{"formula": "amorphous ternary oxide containing indium and zinc in a mole ratio of 5 to 1", "case": "In atom (bonded to 5 O; 3.49 Å from the defect) at an O vacancy holding two H (charge +2; as one H on metal and a hydroxyl; the missing O was bonded to 3 In; nearest metals In at 2.0 Å, In at 2.3 Å, In at 2.7 Å, Zn at 2.8 Å and In at 3.5 Å)", "xc": "r2SCAN", "remark": "such values missed their lab check, which had only other elements; a learned potential made the glass", "quadrupole coupling C_Q of ¹¹⁵In [MHz]": -115, "field-gradient asymmetry η": 0.74}
{"formula": "amorphous ternary oxide containing indium and gallium in a mole ratio of 3 to 1", "case": "In atom (bonded to 6 O; 3.05 Å from the defect) at interstitial H (charge +1; as a hydroxyl; nearest metals In at 2.5 Å, In at 2.7 Å, In at 2.9 Å, In at 3.0 Å and In at 3.1 Å)", "xc": "LAK on r2SCAN geometries", "remark": "such values missed their lab check, which had only other elements; a learned potential made the glass; the sign means little, as η is near 1", "quadrupole coupling C_Q of ¹¹⁵In [MHz]": -184}
{"formula": "In-Ga-Zn oxide (amorphous, 3:2:1 metal atomic ratio)", "case": "In atom (bonded to 6 O; 3.11 Å from the defect) at interstitial H (charge -1; as a hydroxyl; nearest metals Ga at 2.4 Å, In at 2.7 Å, Ga at 2.8 Å, Ga at 3.0 Å and Ga at 3.0 Å)", "xc": "LAK on r2SCAN geometries", "remark": "such values missed their lab check, which had only other elements; a learned potential made the glass; metals trap two of the electrons, and in HSE06 such forms are almost never as stable as charge +1", "quadrupole coupling C_Q of ¹¹⁵In [MHz]": 222}
{"formula": "amorphous In₂O₃", "case": "In atom (bonded to 4 O at 2.09 to 2.13 Å), pristine structure from quench run 6", "xc": "HSE06 on r2SCAN geometries", "remark": "such values missed their lab check, which had only other elements; a learned potential made the glass; the sign means little, as η is near 1", "quadrupole coupling C_Q of ¹¹⁵In [MHz]": -299}
{"formula": "amorphous ternary oxide containing indium and gallium in a mole ratio of 1 to 2", "case": "In atom (with a share of the trapped electrons; neighbours O at 2.15, 2.23, 2.25 and 2.31 Å; nearest metal Ga at 2.74 Å; 1.59 Å from the defect) at an O vacancy (charge 0; the missing O was bonded to 1 In and 2 Ga; nearest metals In at 1.6 Å, Ga at 1.7 Å, Ga at 2.4 Å, Ga at 3.2 Å and Ga at 3.7 Å)", "xc": "r2SCAN", "remark": "such values missed their lab check, which had only other elements; a learned potential made the glass", "quadrupole coupling C_Q of ¹¹⁵In [MHz]": 234, "field-gradient asymmetry η": 0.42}
{"formula": "amorphous In-Ga oxide (In:Ga = 2:1)", "case": "In atom (bonded to 6 O at 2.04 to 2.53 Å), defect-free, quenched sample 6", "xc": "HSE06 on r2SCAN geometries", "remark": "such values missed their lab check, which had only other elements; a learned potential made the glass", "quadrupole coupling C_Q of ¹¹⁵In [MHz]": 453}
{"formula": "amorphous In-Ga oxide (In:Ga = 1:1)", "case": "In atom (bonded to 6 O; 3.10 Å from the defect) at an O vacancy holding two H (charge 0; as two H on metals; the missing O was bonded to 2 In and 1 Ga; nearest metals Ga at 1.7 Å, In at 2.2 Å, In at 2.2 Å, In at 3.6 Å and Ga at 3.7 Å)", "xc": "LAK on r2SCAN geometries", "remark": "such values missed their lab check, which had only other elements; a learned potential made the glass", "quadrupole coupling C_Q of ¹¹⁵In [MHz]": 204}
{"formula": "amorphous In-Ga-Zn oxide (In:Ga:Zn = 2:1:1)", "case": "In atom (neighbours O at 2.13, 2.19, 2.20, 2.23 and 2.25 Å; H at 1.79 Å; nearest metal In at 2.93 Å; 1.79 Å from the defect) at an O vacancy holding two H (charge 0; as two H on metals; the missing O was bonded to 1 In, 2 Ga and 1 Zn; nearest metals Ga at 1.7 Å, Zn at 1.8 Å, In at 2.2 Å, Ga at 3.1 Å and In at 3.7 Å)", "xc": "LAK on r2SCAN geometries", "remark": "such values missed their lab check, which had only other elements; a learned potential made the glass", "quadrupole coupling C_Q of ¹¹⁵In [MHz]": 211, "field-gradient asymmetry η": 0.57}
{"formula": "In-Ga-Zn oxide (amorphous, 4:1:1 metal atomic ratio)", "case": "In atom (bonded to 6 O; 3.82 Å from the defect) at an O vacancy holding one H (charge -1; as H on metal; the missing O was bonded to 4 In; nearest metals In at 1.6 Å, In at 2.0 Å, In at 2.3 Å, In at 2.7 Å and In at 3.8 Å)", "xc": "HSE06 on r2SCAN geometries", "remark": "such values missed their lab check, which had only other elements; a learned potential made the glass; it may ionize in a larger cell; metals trap two of the electrons, and in HSE06 such forms are almost never as stable as charge +1; the sign means little, as η is near 1", "quadrupole coupling C_Q of ¹¹⁵In [MHz]": 202}
{"formula": "amorphous ternary oxide containing indium and zinc in a mole ratio of 2 to 1", "case": "In atom (bonded to 5 O; to 6 O without the defect; 2.36 Å from the defect) at an O vacancy (charge 0; the missing O was bonded to 3 In and 1 Zn; nearest metals In at 1.6 Å, In at 2.1 Å, In at 2.4 Å, Zn at 2.7 Å and In at 3.7 Å)", "xc": "r2SCAN", "remark": "such values missed their lab check, which had only other elements; a learned potential made the glass; it may ionize in a larger cell", "quadrupole coupling C_Q of ¹¹⁵In [MHz]": 228, "field-gradient asymmetry η": 0.52}
{"formula": "In-Ga-Zn oxide (amorphous, 5:1:6 metal atomic ratio)", "case": "In atom (bonded to 5 O at 2.10 to 2.22 Å), pristine structure from quench run 7", "xc": "r2SCAN", "remark": "such values missed their lab check, which had only other elements; a learned potential made the glass", "quadrupole coupling C_Q of ¹¹⁵In [MHz]": 159, "field-gradient asymmetry η": 0.75}
{"formula": "amorphous ternary oxide containing indium and zinc in a mole ratio of 1 to 1", "case": "In atom (bonded to 5 O at 2.07 to 2.28 Å), pristine structure from quench run 7", "xc": "r2SCAN", "remark": "such values missed their lab check, which had only other elements; a learned potential made the glass; the sign means little, as η is near 1", "quadrupole coupling C_Q of ¹¹⁵In [MHz]": 162, "field-gradient asymmetry η": 0.97}
{"formula": "In-Ga-Zn oxide (amorphous, 5:1:3 metal atomic ratio)", "case": "In atom (with a share of the trapped electrons; neighbours O at 2.14, 2.23, 2.23 and 2.32 Å; nearest metal In at 2.97 Å; 1.98 Å from the defect) at an O vacancy holding one H (charge -1; as H on metal; the missing O was bonded to 3 In and 1 Zn; nearest metals In at 1.6 Å, In at 2.0 Å, Zn at 2.1 Å, In at 2.7 Å and In at 3.4 Å)", "xc": "r2SCAN", "remark": "such values missed their lab check, which had only other elements; a learned potential made the glass; it may ionize in a larger cell; metals trap two of the electrons, and in HSE06 such forms are almost never as stable as charge +1", "quadrupole coupling C_Q of ¹¹⁵In [MHz]": 272, "field-gradient asymmetry η": 0.33}
{"formula": "In-Ga-Zn oxide (amorphous, 3:1:1 metal atomic ratio)", "case": "In atom (bonded to 5 O and 1 H; to 6 O without the defect; 2.01 Å from the defect) at an O vacancy with one H 3.6 Å away (charge -1; as H on metal; the missing O was bonded to 2 In and 1 Zn; the metals nearest to the vacant site are In at 1.6 Å, In at 2.1 Å, In at 2.2 Å, Zn at 2.6 Å and Zn at 3.1 Å)", "xc": "r2SCAN", "remark": "such values missed their lab check, which had only other elements; a learned potential made the glass; it may ionize in a larger cell; metals trap two of the electrons, and in HSE06 such forms are almost never as stable as charge +1", "quadrupole coupling C_Q of ¹¹⁵In [MHz]": -172, "field-gradient asymmetry η": 0.59}
{"formula": "In-Ga-Zn oxide (amorphous, 10:1:1 metal atomic ratio)", "case": "In atom (bonded to 5 O; 3.16 Å from the defect) at an O vacancy (charge +2; the missing O was bonded to 3 In; nearest metals In at 1.8 Å, In at 2.4 Å, In at 2.5 Å, In at 3.2 Å and In at 3.3 Å)", "xc": "LAK on r2SCAN geometries", "remark": "such values missed their lab check, which had only other elements; a learned potential made the glass", "quadrupole coupling C_Q of ¹¹⁵In [MHz]": 286}
{"formula": "amorphous ternary oxide containing indium and zinc in a mole ratio of 1 to 3", "case": "In atom (bonded to 5 O; 3.69 Å from the defect) (the lower in coupling of 2 such) at an O vacancy with one H 3.9 Å away (charge -1; as H on metal; the missing O was bonded to 1 In and 3 Zn; the metals nearest to the vacant site are Zn at 1.5 Å, Zn at 1.7 Å, Zn at 1.8 Å, Zn at 2.6 Å and Zn at 2.9 Å)", "xc": "HSE06 on r2SCAN geometries", "remark": "such values missed their lab check, which had only other elements; a learned potential made the glass; metals trap two of the electrons, and in HSE06 such forms are almost never as stable as charge +1", "quadrupole coupling C_Q of ¹¹⁵In [MHz]": -306}